| Compound | Symmetry | Method | Result |
|---|---|---|---|
| BaSc₂TiReRuGe | P4/nmm, no. 129 | r²SCAN | net magnetic moment 0.00 μB per atom |
| SrSnTe₂ | R-3m, no. 166 | r²SCAN+rVV10 | density 5.50 g/cm³; energy above competing phases 60 meV/atom; cohesive energy 3.71 eV/atom |
| Ag12Hg6SnGe6S23 | P1 | r²SCANh | net magnetic moment 0.00 μB per atom |
| Ag(BF₄)F₂ | P-1, no. 2 | HSE | calculated band gap 1.99 eV |